Computed values

HSEsol+SOC run on (100) Mg1 Rb1 Sb1 surface [P4/nmm], slab thickness = 7.3 Å (remark: doubtful: it includes the strain energy of another functional's geometry) finished: surface energy = 0.5 J/m²
MACE-MPA-0 (machine-learned potential) run on Mn2ZnC [P63/mmc], (10-10) surface, 7.3 Å film finished: surface energy = 2.3 J/m²
r²SCAN+D3(BJ)+SOC run on (010) Ge1 In1 Te3 surface [P2_1/m], slab thickness = 8.5 Å (remark: doubtful: it includes the strain energy of another functional's geometry) finished: surface energy = 0.4 J/m²
r2SCAN meta-GGA run on (10-10) Au1 Pt2 Y3 Zn3 surface [P-62m], slab thickness = 6.3 Å finished: surface energy = 1.5 J/m²
PET-OMat-S (machine-learned potential) run on (001) Al1 Au2 surface [Pnma], slab thickness = 8.9 Å finished: surface energy = 0.9 J/m²
r2SCAN meta-GGA run on PdZn3 [I4/mmm], (100) surface, 7.5 Å film finished: surface energy = 1.3 J/m²
optB88-vdW run on (100) Ga3 In1 surface [I4/mmm], slab thickness = 8.1 Å (remark: doubtful: it includes the strain energy of another functional's geometry) finished: surface energy = 0.5 J/m²
PBEsol+SOC run on Fe4Co3Pd [I4/mmm], (100) surface, 3.8 Å film finished: surface energy = 2.4 J/m²